Computed values

r2SCAN+rVV10//rev-vdW-DF2 gives the Mo(CH₂CHCH₂)(CO)* fragmentation step giving Mo(CO)* + CH₂CHCH₂* on an Mo(110) slab (remark: this method puts whole depositions too far uphill) a reaction energy for separately adsorbed reactants and products of 0.28 eV.

rev-vdW-DF2 gives WBr₂* + H* → WBr* + HBr* on W(110) (remark: this method puts whole depositions too far uphill) a reaction energy for separately adsorbed reactants and products of 2.52 eV.